## trimolybdenum silicide (Mo3Si) [Pm-3n], Si-site Ag
optB86b-vdW on r²SCAN geometries results
remark: not checked against measurements
heat of solution of silver (references: bulk Ag and bulk Si): 2.55 eV

## interstitial Cr solute atom in hydrogen-containing amorphous silicon nitride (SiN:H, 20% H), charge 0, mean over cells' lowest sites
PBEsol on r²SCAN geometries results
remark: not checked against measurements; the glass is a bond-switching model; the guest binds to a flaw of the glass in some cells
solution energy relative to bulk Cr: 1.59 eV
solution energy relative to a free chromium atom: -3.15 eV

## titanium nitride (TiN) [Fm-3m], N-site Bi
optB86b-vdW on r²SCAN geometries results
remark: not checked against measurements
heat of solution of bismuth (references: bulk Bi, N2): 12.75 eV

## hafnium carbide (HfC) [Fm-3m], C-site Pt
PBEsol on r²SCAN geometries results
remark: not checked against measurements
dissolution energy of Pt with bulk Pt and diamond as reference states: 4.08 eV

## Nb_i in amorphous Ta39Al14N47, relaxed from the largest voids, mean over sites
PBEsol on r²SCAN geometries results
remark: not checked against measurements; a learned potential made the glass
solution energy relative to bulk Nb: 0.63 eV

## interstitial Be in OSG (SiCOH) (a quarter of bridging linkages CH2), charge 0, mean over cells' lowest sites
HSE06 on r²SCAN geometries results
remark: not checked against measurements; the glass is a bond-switching model
solution energy relative to a free beryllium atom: -2.78 eV

## pentatitanium trisilicide (Ti5Si3) [P63/mcm], He bound to the Si vacancy, He next to 2 Ti, including the vacancy's formation, He taken from He gas, removed Si referred to the pure element
r²SCAN+rVV10 on rescaled r²SCAN geometries results
remark: not checked against measurements
heat of solution without zero-point correction: 5.47 eV
heat of solution with the ZPE correction calculated in r2SCAN: 5.55 eV

## GeSe (amorphous), one H2O molecule, at one cell's lowest site, centred 3.1 Å from the nearest atom of the undisturbed glass, closest contact O to Ge 3.01 Å
PBE0-D3(BJ) on r²SCAN+rVV10 geometries results
remark: not checked against measurements; a learned potential made the glass
solution energy E_sol (gas-phase reference, negative = bound): -0.62 eV